Calculated properties

PET-OMAD-S (machine-learned potential) run on HgPbZn2Te4 (C2/m) finished: formation energy per atom = -0.18 eV atom⁻¹
AM05 run on Sc4Ag2PdAl (R-3m) (remark: doubtful: it includes the strain energy of another functional's geometry) finished: formation energy per atom = -0.47 eV atom⁻¹
r2SCAN run on Bi2Sb2Se3Te3 (Imm2) finished: formation energy per atom = -0.01 eV atom⁻¹
r2SCAN-L run on Ti3RuZn2 (I4/mmm), I4/mmm order with 56% unlike pairs (remark: doubtful: it includes the strain energy of another functional's geometry) finished: formation energy per atom = -0.36 eV atom⁻¹